DFT results

Q: What does PBEsol+SOC give for NiCo₂SrF₈ (P2/m, #10) (remark: not the ground state)?
A: The largest spin moment on one atom is 2.706 μB and the largest orbital moment on one atom, in size is 0.238 μB.